EuNi₄C [P6/mmm] by PBE+U -> formation energy per atom -0.06 eV per atom